Computed values

1. gaseous NiCl2(cod), name: dichloro(1,5-cyclooctadiene)nickel: B2GP-PLYP-D3(BJ)//ωB97X-D3(BJ) (remark: not checked against measurements) vertical ionization energy 9.07 eV, adiabatic ionization energy (rearranged cation) 8.71 eV, vertical EA 2.37 eV, EA (adiabatic) 2.85 eV
2. adsorbate-free Ru(0001), reaction MoO2Cl* → MoO2* + Cl* (further dissociation; following MoO2Cl2 → MoO2Cl* + Cl*; the grafted Mo is bonded to three Ru of the surface), 1.01 nm² supercell: rev-vdW-DF2//r2SCAN+rVV10 (remark: not checked against measurements; a higher saddle may lie on the way) forward reaction barrier, Ea,fwd 0.53 eV, Ea,rev 0.21 eV
3. aqueous conversion of [Hf(C2O4)(OH)3(H2O)]⁻ (distorted octahedral, singlet, ligand bound by 2 carboxyl O) to [Hf(C2O4)(OH)3]⁻ (trigonal bipyramidal, singlet, ligand bound by 2 carboxyl O), balanced by liquid water; ligand, in any protonation state: oxalate: ωB97M-V/SMD//B3LYP-D4 with no outer waters (remark: not checked against measurements) ΔG° at 25 °C 21.5 kJ/mol
4. H2S on the (001) face of fluorinated monoclinic HfO2 with 7.6 bridging F/nm², coverage 0.95 × 10¹⁴ cm⁻², molecular state: r2SCAN+rVV10 (remark: one of several forms of this termination; the surface is metastable, as it has a lower form) shortest bond from adsorbate S to surface Hf 2.79 angstrom, shortest donor-H-to-acceptor distance in S-H···O hydrogen bonds from the adsorbate 1.98 angstrom, largest change in S-H bond length on adsorption 0.021 angstrom